BaSrScNbO6 (space group Cm), (001) biaxial strain, ε = -0.5%
functional: rVV10
calculated band gap: 2.95 eV

KRbMg2Bi2 (space group P4mm)
functional: HSE06
calculated band gap: 0.94 eV

Ag3AuCu2Sn2 (space group Amm2)
functional: HISS
calculated band gap: 0.00 eV

Ga2AlNSb2 (space group P3m1)
functional: HSE12s
calculated band gap: 0.00 eV

Ti2SSeTe2 (space group Pm)
functional: HSE06
calculated band gap: 0.00 eV

Cu2B2S3Se (space group C2), +2% biaxial strain in the (001) plane, other dimensions held
functional: DD-RSH-CAM
calculated band gap: 3.03 eV

MgYIr4 (space group F-43m)
functional: rVV10
calculated band gap: 0.00 eV

SeF4 (space group P21), under 1 GPa
functional: SCAN0
calculated band gap: 6.80 eV

CaPtPb2O6 (space group Cmmm), +4.5% [100] uniaxial strain
functional: HSE06
calculated band gap: 0.00 eV

Cd6Se3STe2 (space group C2)
functional: r²SCAN
calculated band gap: 0.94 eV

InGa2P3 (space group Cmc21), (100) biaxial strain, ε = +1.2%
functional: r²SCAN
calculated band gap: 1.47 eV

K2GaCoO4 (space group Pm)
functional: PBEsol
calculated band gap: 0.49 eV